Ga vacancy near the interface of SiO₂ on polar GaN, in GaN, 1.2 Å from interface 2 (GaN (0001̄), N face, against SiO₂), 4 N neighbours; TASK (remark: one site in one model; includes a wider rearrangement of the stack; not converged with the cell's size; the same calculation in HSE06 missed its lab check); (+3/+2) charge transition level above the VBM of GaN 0.29 eV; (+2/+1) charge transition level above the VBM of GaN 0.77 eV; (+1/0) charge transition level above the VBM of GaN 1.33 eV
interstitial hydrogen near the interfaces of Si₃N₄ with the two polar faces of GaN, Ga-face (0001) GaN/amorphous Si₃N₄ interface 1, 2.7 Å on the a-Si₃N₄ side, bonded to 1 N in charge state +2, to 1 Si in charge state -1; HSE06 (remark: one site in one model; one charge is only metastable; the glass itself may hold the carrier; the defect moves or rebonds away from this site; this method missed its lab check); (+2/+1) charge transition level above the VBM of GaN -0.15 eV; EC − Et (+2/+1, GaN) 3.36 eV; (+2/+1) charge transition level above the VBM of amorphous Si₃N₄ -0.60 eV; (+2/+1) charge transition level below the CBM of amorphous Si₃N₄ 5.04 eV
V_N near the Al₂SiO₅/GaN(0001) interface, in the GaN, 1.5 Å away from interface 1 with Al₂SiO₅, gallium face (0001); HSE06 (remark: one site in one model; a metastable level; this method missed its lab check); (0/-1) charge transition level above the VBM of GaN 2.76 eV
N vacancy with added 2 H near the interface of pseudomorphic Al0.25Ga0.75N on GaN(0001), 1.0 Å into the Al0.25Ga0.75N from interface 1, the Ga face, (0001), of GaN against Al0.25Ga0.75N; r²SCAN (remark: one site in one model; a metastable level in HSE06; the same calculation in HSE06 missed its lab check); (+3/+2) charge transition level above the VBM of GaN 1.64 eV
C on N's site with added H near the interface of Al2O3 on GaN(0001), in the GaN, 1.5 Å away from interface 1 with Al₂O₃, gallium face (0001); r²SCAN (remark: one site in one model; one charge is only metastable; includes a wider rearrangement of the stack; its depth differs with its charge; the same calculation in HSE06 missed its lab check); (+4/+3) charge transition level above the VBM of GaN -0.03 eV; (+4/0) charge transition level above the VBM of GaN -0.15 eV; (+2/+1) charge transition level above the VBM of GaN -1.07 eV
V_Ga close to the coherent Al₀.₅Ga₀.₅N/GaN(0001) heterointerface, Al₀.₅Ga₀.₅N strained to GaN, depth 3.6 Å in GaN, interface 1 = Ga-polar (0001) GaN meeting Al₀.₅Ga₀.₅N, 4 N nearest neighbours; TASK (remark: one site in one model; a metastable level in HSE06; a broken-symmetry spin state; the same calculation in HSE06 missed its lab check); (+1/0) charge transition level above the VBM of GaN 0.06 eV
Ga vacancy near the HfO₂/GaN(0001) interface, in GaN, 4.2 Å from interface 2 (GaN (0001̄), N face, against HfO₂), 4 N neighbours; HSE06 (remark: one site in one model; a metastable level; this method missed its lab check); (0/-1) charge transition level above the VBM of GaN 1.32 eV; EC − Et (0/-1, GaN) 1.89 eV; (0/-1) charge transition level above the VBM of amorphous HfO₂ 1.96 eV; (0/-1) charge transition level below the CBM of amorphous HfO₂ 3.60 eV